crystal & space group & method & activation energy of H's diffusion with 2% of its sites empty, in dynamics under a potential corrected by DFT [eV] \\
\hline
rhombohedral CaH6Pt & No. 166 & PET-MAD corrected by r2SCAN, by classical dynamics & 0.08 \\